Simulation summary

W$_3$Ge$_2$Si$_4$ (space group Fmm2), (010) surface plane, 13.8 Å slab; DFT (LDA); work function: 4.60 eV
Co (space group Fm-3m), (111) surface, 8.1 Å film; DFT-PBE; work function: 4.98 eV [observed: Co (fcc, Fm-3m): work function 5 eV]